{"formula": "trigonal ordered Cd0.5Zn0.5S0.625Te0.375", "sg": "P3m1, trigonal", "case": "Br_S (site 5 of 5), 1 in every 15 substituted", "xc": "DFT (LDA)", "remark": "doubtful: it includes the strain energy of another functional's geometry", "energy of substitution [eV]": 0.8}
{"formula": "VPt8", "case": "thin (110)-oriented layer, thickness t ≈ 12 Å", "xc": "DFT-HSE06", "electron work function [eV]": 5.4}
{"formula": "trigonal LiAcSbH", "sg": "P3m1, trigonal", "case": "O_i^×, vs. pure elements, 32 atoms/cell", "xc": "MACE-MPA-0 (machine-learned potential)", "remark": "doubtful", "defect formation energy [eV]": -3.3}
{"formula": "(1 1 0) tetragonal TiNiAg surface", "sg": "I4mm, tetragonal", "case": "6.7 Å thick film", "xc": "DFT (LDA)", "N(E) within ~0.2 eV of EF [states/eV per atom]": 0.783}
{"formula": "CdHgZn3Te5", "sg": "R3m", "case": "(11-20) surface, 4.4 Å film", "xc": "HISS", "remark": "doubtful: it includes the strain energy of another functional's geometry", "surface energy [J/m²]": 0.2}
{"formula": "tetragonal Y3Sc2InN6", "sg": "P4mm, tetragonal", "case": "Sc_Y^× (site 1 of 3), 48 atoms per supercell", "xc": "RS-DDH", "theoretical widest DOS gap near the Fermi level EF [eV]": 1.078, "theoretical energy gap between occupied and unoccupied states [eV]": 1.078}
{"formula": "monoclinic ZrMoS2Te2", "sg": "Cm, monoclinic", "xc": "rVV10", "N(E) within ~0.4 eV of EF [states/eV per atom]": 0.668}
{"formula": "trigonal Ag2TeI6", "sg": "P-31m, trigonal", "case": "2D form, 4L", "xc": "DFT-r2SCAN", "valence band maximum below the vacuum level [eV]": 6.0}